{"formula": "NiSi (MnP-type), (011) twin boundary, Cl on Ni site", "case": "one solute atom per 0.66 nm²", "xc": "r²SCAN", "remark": "not checked against measurements", "segregation energy from a substitutional site in bulk NiSi (negative if bound) (most stable site) [eV]": -0.72}